Computed values

compound	space group	method	formation energy referenced to the I422 phases of SrIn2S4 and SrGa2S4 [meV/atom]
orthorhombic SrInGaS4	I222, #23	PET-MAD-S 1.6 (machine-learned potential)	2.277